DFT results

Calculations on ordered Rb₀.₅K₀.₅PbP [P3m1] with r2SCAN+SOC yield a calculated band gap of 0.6 eV.
Calculations on Nb₆FeSb₂ [P6̄2m] with PBEsol+DMFT yield a calculated band gap of 0.0 eV.
With GW (G0W0@HSE06), we obtain for SrAg₂GeS₂Se₂ [P1] (-1% biaxial strain in the (010) plane) a calculated band gap of 1.4 eV.
Calculations on Mg2Cd2ZnSe5 [P1] (on the lattice of Mg2Cd2ZnS5) with B1WC yield a calculated band gap of 2.8 eV.
Calculations on ordered Hf₀.₂₅Zr₀.₇₅TiGe [Amm2] (-3.6% biaxial strain in the (010) plane) with DFT-PBEsol yield a calculated band gap of 0.0 eV.
Calculations on C₂Br₃N [P2₁/c] (at 1.5 GPa) with GW (G0W0@r2SCAN) yield a calculated band gap of 5.9 eV.
With AM05, we obtain for Ag₆GeSO₈ [I4₁/amd] (+4.5% shear strain between [100] and [001]) a calculated band gap of 0.0 eV.
With DFT (LDA), we obtain for Hf₂CN₄ [P3̄m1] (+2% biaxial strain in the (0001) plane) a calculated band gap of 2.4 eV.
With DFT-HSE06, we obtain for ordered Rb₀.₅K₀.₅C [P1̄] a calculated band gap of 4.8 eV.
Calculations on SrPt₄Sb₆ [C2/c] with DFT-HSE06 (remark: doubtful: the gap is so narrow that the bands may be crossed or inverted) yield a calculated band gap of 0.1 eV.
With DFT-HSE06, we obtain for ordered Mg₀.₅Zn₀.₅Se [Pmn2₁] a calculated band gap of 3.0 eV.
Calculations on Mo₃AlC₂ MAX phase (on the lattice of Mo3GaC2) with DFT-r2SCAN yield a calculated band gap of 0.0 eV.
With PBEsol+DMFT, we obtain for ZrCr₂B₄ [Immm] a calculated band gap of 0.0 eV.
With DFT-PBEsol, we obtain for GeHfO₃ [Pm3̄m] a calculated band gap of 1.4 eV.
Calculations on titanium orthosilicate [I4₁/a] (+4.5% uniaxial strain along [110], other dimensions held) with revTPSS yield a calculated band gap of 2.4 eV.
Calculations on EuMg₅ [F4̄3m] with HSE12s yield a calculated band gap of 0.0 eV.